formula & space group & method & remark & result & expt. \\
\hline
triclinic Na2 O5 Pb1 Sr2 & #2 & r2SCAN, quasi-harmonic to first order & - & mean linear thermal expansion coefficient at 300 K from r2SCAN 12.4 ppm/°C; average linear thermal expansion coefficient from 300 to 1000 K calculated with r2SCAN 13.5 ppm/°C; Grüneisen γ (300 K, r²SCAN) 1.06; (∂P/∂T)_V at 300 K (r2SCAN) 2.51 MPa/K & - \\
tetragonal Al1 Li2 Si3 & #115 & r2SCAN & - & total magnetic moment per atom 0.00 μ_B/atom & - \\
cubic perovskite caesium calcium chloride & - & r2SCAN & without LO-TO splitting & highest Γ-point phonon frequency 267 1/cm & - \\
tetragonal Ac1 N2 Os1 & #123 & r2SCAN & - & total magnetic moment per atom 0.00 μ_B/atom & - \\
orthorhombic Pt1 Sc1 Sn1 & #62 & r2SCAN & - & calculated E_g 0.00 eV & - \\
half-Heusler ScPdSb & - & r2SCAN & - & V/N 21.4 Å³/atom & - \\
tetragonal potassium fluoborate & #141 & r2SCAN+rVV10 & - & volumetric mass density 2.42 g/cc; decomposition energy (negative if stable) 41 meV atom⁻¹; cohesive energy (E_coh) 5.04 eV per atom & KBF4 (orthorhombic, Pnma): density = 2.498 g/cm³ \\
trigonal Mo1 P2 Se2 & #156 & r2SCAN+D4 & - & V/N 21.1 Å³/atom & - \\